Q: What does LAK on r²SCAN geometries give for an O atom (bonded to 2 In and 1 Ga at 1.85 to 2.11 Å) in In-Ga-O in the amorphous phase (In:Ga at. ratio 2:1) (quenched, defect-free, sample ID 6) (remark: such values missed their lab check; a learned potential made the glass)?
A: The electric quadrupole coupling constant C_Q of the O-17 nucleus is 4.87 MHz.

Q: What does r²SCAN with semicore states give for an O atom (bonded to 3 Ga at 1.83 to 2.08 Å) in Ga-Zn-O in the amorphous phase (Ga:Zn at. ratio 1:1) (quenched, defect-free, sample ID 8) (remark: such values missed their lab check; a learned potential made the glass)?
A: The electric quadrupole coupling constant C_Q of the O-17 nucleus is 4.49 MHz.

Q: What does LAK on r²SCAN geometries give for an O atom (bonded to 3 In and 1 Zn; 3.90 Å from the defect) at an O vacancy (charge 0; the missing O was bonded to 2 In, 1 Ga and 1 Zn; nearest metals Ga at 2.2 Å, Zn at 2.2 Å, In at 2.3 Å, In at 2.6 Å and In at 3.0 Å) in amorphous In-Ga-Zn-O (In:Ga:Zn = 2:1:1) (remark: such values missed their lab check; a learned potential made the glass; includes a lasting rearrangement of the glass)?
A: The electric quadrupole coupling constant C_Q of the O-17 nucleus is 1.91 MHz.

Task: estimate the HSE06 on r²SCAN geometries result for an O atom (bonded to 3 Ga; 3.68 Å from the defect) at interstitial H (charge -1; as a hydroxyl; nearest metals Zn at 2.5 Å, Ga at 2.5 Å, Ga at 2.5 Å, Ga at 2.6 Å and Ga at 2.8 Å) in amorphous Ga-Zn oxide (Ga:Zn = 5:1) (remark: such values missed their lab check; a learned potential made the glass; metals trap two of the electrons; includes a lasting rearrangement of the glass).
Answer: electric quadrupole coupling constant C_Q of the O-17 nucleus 5.86 MHz

Task: estimate the LAK on r²SCAN geometries result for an O atom (bonded to 1 In, 1 Ga and 2 Zn; 3.05 Å from the defect) at interstitial H (charge -1; as H on metal; nearest metals Ga at 1.6 Å, In at 1.9 Å, Ga at 2.9 Å, In at 3.3 Å and Ga at 3.4 Å) in amorphous In-Ga-Zn oxide (In:Ga:Zn = 2:3:1) (remark: such values missed their lab check; a learned potential made the glass; usually not the lowest form at this charge; includes a lasting rearrangement of the glass).
Answer: electric quadrupole coupling constant C_Q of the O-17 nucleus -2.50 MHz

Q: What does LAK on r²SCAN geometries give for an O atom (bonded to 1 In and 3 Zn; 2.64 Å from the defect) at an O vacancy with two H 4.1 and 4.2 Å away (charge 0; as two H on metals; the missing O was bonded to 4 In; the metals nearest to the vacant site are In at 2.3 Å, In at 2.6 Å, In at 2.6 Å, In at 2.8 Å and Zn at 3.0 Å) in In-Zn-O in the amorphous phase (In:Zn at. ratio 1:2) (remark: such values missed their lab check; a learned potential made the glass; the sign means little, as η is near 1)?
A: The electric quadrupole coupling constant C_Q of the O-17 nucleus is -1.97 MHz.

Q: What does DFT-r2SCAN give for an O atom (bonded to 3 In and 1 Ga; 2.75 Å from the defect) at interstitial H (charge -1; as a hydroxyl; nearest metals Ga at 2.5 Å, In at 2.7 Å, In at 2.9 Å, In at 2.9 Å and In at 2.9 Å) in amorphous In-Ga-Zn-O (In:Ga:Zn = 10:1:1) (remark: such values missed their lab check; a learned potential made the glass; metals trap two of the electrons, and in HSE06 such forms are almost never as stable as charge +1; the sign means little, as η is near 1)?
A: The electric quadrupole coupling constant C_Q of the O-17 nucleus is -2.43 MHz and the asymmetry η_Q of the quadrupole coupling tensor is 0.96.

Task: estimate the HSE06 on r²SCAN geometries result for an O atom (bonded to 1 In and 3 Zn; 3.17 Å from the defect) at an O vacancy holding one H (charge -1; as H on metal; the missing O was bonded to 1 In, 1 Ga and 2 Zn; nearest metals In at 1.7 Å, Zn at 2.1 Å, Zn at 2.2 Å, Ga at 2.6 Å and Ga at 3.5 Å) in amorphous In-Ga-Zn-O (In:Ga:Zn = 1:1:2) (remark: such values missed their lab check; a learned potential made the glass; metals trap two of the electrons, and in HSE06 such forms are almost never as stable as charge +1).
Answer: electric quadrupole coupling constant C_Q of the O-17 nucleus 3.43 MHz